Crystal	Theory	Remark	Reaction energy (each species adsorbed separately) [eV]
dissociation of adsorbed HCO into adsorbed CO and H on Mo(110)	optB88-vdW//rev-vdW-DF2	not checked against measurements	-0.10